Calculated properties

According to RPBE, Sn impurity at the bcc W Σ5 (210)[001] symmetric tilt GB (solute coverage 1.11 atoms/nm²) (remark: the same calculation in r2SCAN missed its lab check) has a strongest-binding-site segregation energy, relative to the most stable site in bulk W (negative if bound) of -1.24 eV.